Al substituting for the Si of a Si dangling bond back-bonded to two N and one O, near the Si4O5N2/Si(001) interface (in the amorphous Si4O5N2, 4.1 Å away from interface 1) was studied in HISS (remark: one site in one model; a hybrid's energy for a metal is a doubtful reference; not checked against measurements), where its passivation reaction energy (negative if exothermic) exchanging atoms with fcc Al and Si (Fermi level at mid-gap of Si) equals -1.60 eV.